Computed values

| crystal | system | functional | remark | result |
|---|---|---|---|---|
| a-SiO2 (4.1 OH/nm²) | reaction W(CO)6 → W(CO)5* + CO at a full inhibitor layer of (dimethylamino)trimethylsilane (bound by SiMe3(NMe2) + H* → SiC3H9* + C2H7N; 2.8 per nm²), less one molecule per cell,, 1.45 nm² periodic slab, gas held at 10 Pa | transition-state theory on HSE06-D3(BJ)//r2SCAN+rVV10 | not checked against measurements; one patch of a glass that a learned potential made; the slab has a lower form; with estimated vibrations | log10 of the site-normalized net reaction rate in s⁻¹ at 150 °C, with competing channels neglected -13.3; log10 of the site-normalized net reaction rate in s⁻¹ at 250 °C, with competing channels neglected -10.9; log10 of the site-normalized net reaction rate in s⁻¹ at 350 °C, with competing channels neglected -9.2 |
| a-Si3N4 with 4.3 NH2/nm² and 4.3 NH/nm² | reaction N-H* + MoCl5 → N-MoCl4* + HCl at a full inhibitor layer of 1,2,4-triazole (bound by triazole + NH2* → C2H2N3* + NH3; 3.4 per nm²), 1.16 nm² periodic slab, gas held at 10 Pa | transition-state theory on HSE06-D3(BJ)//r2SCAN+rVV10 | not checked against measurements; its edge-sharing tetrahedra may be unusually reactive; one patch of a glass that a learned potential made; the slab has a lower form; with estimated vibrations | log10 of the site-normalized net reaction rate in s⁻¹ at 250 °C, with competing channels neglected -15.9; log10 of the site-normalized net reaction rate in s⁻¹ at 400 °C, with competing channels neglected -12.7; log10 of the site-normalized net reaction rate in s⁻¹ at 550 °C, with competing channels neglected -10.8 |